Computed values

MoWZr₂S₈ [P3m1, #156], uniaxial [11̄00] strain of +0.75% by PBE+D3(BJ) → V/N 19.4 Å³ per atom